| formula | symmetry | case | theory | remark | result |
|---|---|---|---|---|---|
| PtK2F6 | P-3m1 | oxygen-on-fluorine substitution (O_{F}), with 5.56% oxygen | PBEsol | - | relative change in volume per atom 0.469 % |
| KBBF (Be2KBO3F2) | R32 | silicon-on-boron substitution (Si_{B}), sublattice concentration 1/4 | PBEsol | - | M_tot per cell 1 Bohr magnetons; maximum site-projected spin moment 0.090 Bohr magnetons |
| PbSn3I8 | P-3m1 | - | PBE+D3(BJ) | - | ε∞ (isotropic average) 6.837; mean long-wavelength refractive index 2.615 |
| Al6GaIn | Immm | - | PBE+D3(BJ) | - | theoretical band-gap energy 0.0 eV |
| 3R-MoS2 | R3m | sheet, layer number N = 1 | LDA (VWN) | - | me* 0.46 mₑ |
| Nb3Te4 | P63/m | (0001) surface, 9.1 Å film | PBE | - | ⟨dNN⟩ 2.741 Å; slab thickness d between the centres of the outermost atoms 8.025 Å; minimum nearest-neighbour distance 2.620 Å |
| Sn2GeSeTe2 | P3m1 | - | PBEsol | without LO-TO splitting | top zone-centre optical mode 157 1/cm |
| Na3PN2O6 | Imm2 | (010) surface, 15.7 Å film | PBEsol | - | ionization potential 5.2 eV |
| ReMo4(100) | C2/m | 12.7 Å slab | MACE-MPA-0 (machine-learned potential) | - | surface formation energy 3.0 J/m2 |
| CaMnSi | P4/nmm | Ga substituting for Si, 1 in 8 | SevenNet-0 (machine-learned potential) | - | substitution energy E_sub 0.7 eV |
| Zn2BeS2Se(010) | Imm2 | 11.1 Å slab | PBE0@PBE | - | theoretical smallest direct gap 4.423 eV |
| NbWSe3Te | P3m1 | neutral W vacancy, 24-atom cell, from the pure elements | PET-MAD-S 1.6 (machine-learned potential) | doubtful: it includes the strain energy of another functional's geometry | formation energy E_f 3.9 eV |
| InAgBr4 | P2_1/c | - | HSE06@PBE | - | theoretical band-gap energy 1.5 eV |
| W3Mn | R-3m | (0001) surface, 4.5 Å film | LDA | - | theoretical band-gap energy 0.0 eV |
| SnGeO4 | P2 | - | MACE-MPA-0 (machine-learned potential) | - | mean atomic volume 16 Å³/atom |
| AlIn4As2P2Sb | C2 | - | PET-OMAD-S (machine-learned potential) | - | VRH shear modulus G 27.33 GPa; isotropic Young's modulus in the Voigt–Reuss–Hill (VRH) scheme 70.78 GPa; maximum phonon frequency at Γ (simulation cell) 393.4 1/cm; enthalpy of mixing ΔH_mix from the I-4 end members In4AlP4Sb and In4AlAs4Sb 0.476 meV/atom |